DFT results

formula & space group & system & functional & result & observed \\
\hline
cubic TiLaO3 & Pm-3m & - & GGA-PBEsol & formation enthalpy -3.33 eV per atom & - \\
FeCoSi & P3m1 & +2% (11$\bar{2}$0) biaxial strain & HSE & net magnetization 1.06 μB/atom & - \\
Cd$_{7}$ZnSeTe$_{7}$ & R3m & - & Stillinger-Weber (force field) & stiffness matrix element C44 18.47 GPa; Poisson's ratio (Voigt–Reuss–Hill average) 0.300; longitudinal sound velocity v$_{l}$ (polycrystalline) 3.542 km s⁻¹; polycrystalline transverse sound velocity 1.893 km s⁻¹; elastic-constant Debye temperature T$_{D}$ 197.4 K & - \\
ErP & P6$_{3}$/mmc & - & PBEsol+SOC & density of states N(E) averaged over approximately E$_{F}$ ± 0.2 eV 3.421 states/eV per atom; largest local magnetic moment (spin contribution) 2.520 Bohr magnetons; max. abs. orbital moment on a single atom 3.318 Bohr magnetons & ErP (NaCl type): ordered moment 5.7 μB (for Er, low temperature, neutron diffraction) \\